DFT results

Task: estimate the rev-vdW-DF2 result for Mo(PF3)6 adsorbed on Mo(110) precovered with 6.8 NH per nm² (1.75 nm² cell) (remark: this method missed its lab check on clean surfaces).
Answer: ΔE_ads (negative for stable adsorption) -0.51 eV and shift in adsorption energy vs. the clean surface (positive if weaker) -0.07 eV